Computed values

compound, space group, theory, theoretical smallest valence-to-conduction band gap at the same k-point [eV], expt.
rutile nickel difluoride, #136, PBEsol, 1.147, band gap = 9.0 eV